zinc-blende GaAs [F-43m], C on As's site | DD-RSH-CAM | distance from the C atom to its nearest neighbour, Ga (charge -1) 2.06 Å | displacement of the C atom from the lattice site (charge -1) 0.01 Å